Compound, Symmetry, System, Theory, Remark, Result
baddeleyite-type hafnium oxide, -, "complex of Hf-site Sn and O-site C, O site in a shell of 4 Hf, mean radius 2.20 Å, charge states -1 and -2 with net moments of 1 μB and 0 μB respectively", HISS, one charge is never the lowest (negative U); such values missed their lab check, emission width at 0 K (electron capture at charge -1) 0.52 eV
ordered Hf0.5Zr0.5O2, Pc, "Hf-site Au, N↑ − N↓ equivalent to 0 μB at q = -1 and 1 μB at q = -2", r²SCAN, such values missed their lab check, emission width at 0 K (electron capture at charge -1) 0.60 eV
rocksalt magnesium oxide, -, "Mg-site Pt, N↑ − N↓ equivalent to 2 μB at q = 0 and 1 μB at q = -1", r²SCAN, such values missed their lab check, emission width at 0 K (hole capture at charge -1) 0.68 eV
4H-silicon carbide, -, "complex of an interstitial H atom and Si-site Mg, cubic-like Si lattice site (k), N↑ − N↓ = 2 at charge +1 and 1 at charge 0 (moments in μB), local-minimum but not lowest-energy structure at charge +1", HISS, such values missed their lab check, emission width at 0 K (electron capture at charge +1) 0.40 eV